Calculated properties

rev-vdW-DF2 gives the surface reaction RhH(PF₃)₄(ads) → RhH(PF₃)₃(ads) + PF₃(ads) on NH-covered Rh(111) (5.7 NH per nm²) (1.57 nm² cell) (remark: this method missed its lab check on clean surfaces' barriers; an adsorbed state may be short-lived) an activation energy (E_a) relative to the adsorbed reactant state of 0.15 eV.
optB88-vdW//rev-vdW-DF2 gives the conversion of adsorbed HCOOH to adsorbed HCOO plus adsorbed hydrogen on Ru(101̄5) covered beforehand by 2.2 TMM per nm² (1.35 nm² cell, tmm: trimethylenemethane) (remark: the same calculation in rev-vdW-DF2 missed its lab check on clean surfaces' barriers; the layer rearranges into a lower form than its reference; an adsorbed state may be short-lived; the layer has a lower arrangement that the search missed; the barrier may be too high, as the path starts above the reactants' lowest state; counts from the reactant's rearranged layer; the top may be too high, as its layer is in a higher form than the reactant's; the search may have missed a lower arrangement of the layer) an activation energy (E_a) relative to the adsorbed reactant state of 0.64 eV.